- MnFe2Ni9 (No. 65), +0.8% equibiaxial strain in (001): BLYP magnetization M 1.22 Bohr magnetons per atom
- FeNiO2 (No. 123), -0.75% equibiaxial strain in (001): DFT (PBEsol) magnetization M 1.39 Bohr magnetons per atom
- Sr3MgCoO6 (R-3c), spins alternating (0001) planes: DFT (r2SCAN) magnetization M 0.00 Bohr magnetons per atom
- Cr3Se4, ultrathin sheet: DFT (PBEsol) magnetization M 1.43 Bohr magnetons per atom
- NbTaV2O8 (Pm), +0.5% biaxial strain in the (001) plane: DFT (PBE) magnetization M 0.33 Bohr magnetons per atom
- LiFeNbO4 (No. 74): DFT (r2SCAN) magnetization M 0.57 Bohr magnetons per atom
- FeAlO3 (R32), at 2 GPa: DFT (r2SCAN) magnetization M 0.00 Bohr magnetons per atom; vs expt.: FeAlO3 (orthorhombic, Pna21) at ambient pressure: saturation moment per atom = 0.08 μB (powder, approximate, spontaneous magnetization per Fe)
- BaFe2HfO6 (No. 146), -3.6% equibiaxial strain in (0001): DFT (PBEsol) magnetization M 0.00 Bohr magnetons per atom
- Mo2Co (Fm-3m): DFT-LDA (remark: not the ground state; doubtful) magnetization M 0.00 Bohr magnetons per atom
- Y2NiRuO6 (No. 14): DFT (r2SCAN) magnetization M 0.00 Bohr magnetons per atom
- KTlCr2F6 (No. 225), +3% equibiaxial strain in (001): DFT-LDA magnetization M 0.80 Bohr magnetons per atom
- CrFeSeTe (No. 156): DFT (PBE) magnetization M 1.00 Bohr magnetons per atom
- CeTe3, sheet, -1% biaxial strain in its plane: DFT-LDA (remark: doubtful) magnetization M 0.17 Bohr magnetons per atom
- Fe5Co3Pt2 (P4/mmm), on the lattice of Fe5Co3Ni2: WC magnetization M 1.84 Bohr magnetons per atom
- Mn2P2S3Se3 (No. 146), +2% equibiaxial strain in (0001): rev-vdW-DF2 magnetization M 0.00 Bohr magnetons per atom
- B20 manganese monosilicide, +1% equibiaxial strain in (001): DFT-LDA magnetization M 0.41 Bohr magnetons per atom; vs expt.: unstrained MnSi (B20, P213): saturation moment per atom = 0.2 μB (spontaneous moment per Mn; helimagnetic in zero field)